Compound; Space group; Method; Remark; Mean atomic volume [Å³ per atom]
TiPdSi2; Pmc21; PET-OMAD-S (machine-learned potential); -; 14
In3Ga2AlN6; Cm; r²SCAN; -; 13
La2ScFeO6; P-6m2; PBE; not the ground state; 15
ordered MgSe0.5S0.5; P4/mmm; rSCAN; -; 19